| crystal | functional | Ru–Si internuclear separation for the new bond in the first-listed product [Å] | Ru–Si Mayer bond order in the first product (new bond) | Hirshfeld charge q(Ru) in the first product [e] | length of the newly formed H–Cl bond in the second product [Å] | Mayer bond order of the new H-Cl bond in the second product |
|---|---|---|---|---|---|---|
| silylation channel of the gas-phase RuCl2(CO)3 + SiH4 reaction leading to Ru(SiH3)Cl(CO)3 + HCl | ωB97X-D3(BJ) | 2.33 | 1.00 | 0.23 | 1.28 | 0.99 |